First-principles data

crystal; symmetry; case; method; remark; calculated band gap [eV]
MgPb3S4; R-3m; (11-20) surface, 10.1 Å film; LDA; -; 0.49
NiAs-type TiSe; P63/mmc; (11-20) surface, 10.1 Å film; r2SCAN; -; 0.00
O3-NiO₂; -; -; HSE12; -; 3.08
GdCo2B2; I4/mmm; (101) surface, 9.9 Å film; r2SCAN; doubtful; 0.00
Mg2LaZn2; I4/mmm; (100) surface, 8.6 Å film; rMS-RPBEl; -; 0.00
CuAg₃Sb₄S₈; Pm, monoclinic; -; HSE06; -; 1.76
Pb₅Se₄Te; I4/mmm, tetragonal; -; WC; -; 0.23
Zr₂Co₂Au; P4/mbm, tetragonal; (100) face, 3.4 Å thick layer; HSE03; -; 0.00